Calculated properties

gas-phase reaction HfH2Cl2 + H2 → HfH3Cl + HCl by PW6B95-D3(BJ)//ωB97X-D3(BJ) (remark: the same calculation in ωB97M-V missed its lab check on transition metals' reaction enthalpies) -> ΔH_r(T = 298 K) 210.3 kJ/mol
gas-phase oxidative insertion of Ru(tmm)(CO)2 into GeH4 to form RuH(GeH3)(tmm)(CO)2, tmm: trimethylenemethane by r2SCAN-D4//ωB97X-D3(BJ) (remark: the same calculation in ωB97M-V missed its lab check on transition metals' reaction enthalpies; a species has a lower, rearranged form; the bond is only partly broken in the product) -> ΔH_r(T = 298 K) -106.6 kJ/mol
gas-phase reaction Mo(N(CH3)2)4 + Si(NH2)4 → Mo(NHSi(NH2)3)(N(CH3)2)3 + HN(CH3)2, second reactant: a molecular model of an amino group; surface modeled: silicon nitride by PW6B95-D3(BJ)//ωB97X-D3(BJ) (remark: not checked against measurements; the new group bends back onto the metal, which a surface may not allow; a ground state's spin is unsure) -> ΔH_r(T = 298 K) -9.4 kJ/mol
exchange reaction MoO2Br2(g) + Ga(CH3)3(g) → MoO2(CH3)Br(g) + Ga(CH3)2Br(g) by ωB97M-V//ωB97X-D3(BJ) (remark: not checked against measurements) -> ΔH_r(T = 298 K) -38.2 kJ/mol, ΔG_r at 1 bar and 100 °C -42.2 kJ/mol, ΔG_r at 1 bar and 200 °C -43.7 kJ/mol, ΔG_r at 1 bar and 300 °C -45.3 kJ/mol, ΔG_r at 1 bar and 400 °C -47.0 kJ/mol